First-principles data

Within DFT (PBEsol), a perfect crystal of fcc Cu (pulled normal to (11-1) at 0 K with the lateral lattice held and no shear, in its smallest cell, which allows no slip, tension positive) is found to have a normal stress (at 18% strain) of 25.1 GPa, a normal stress (at 21% strain) of 25.9 GPa, a normal stress (at 24% strain) of 25.9 GPa, a normal stress (at 24.75% strain) of 25.8 GPa, a normal stress (at 25.5% strain) of 25.7 GPa and a normal stress (at 27% strain) of 25.3 GPa.